## TiCl4 on substrate-free monolayer h-BN, coverage 0.74 per nm², intact
r²SCAN+rVV10 results
shortest nonbonded distance from adsorbate Cl to surface B: 3.43 Å
largest change in Ti-Cl bond length on adsorption: 0.002 Å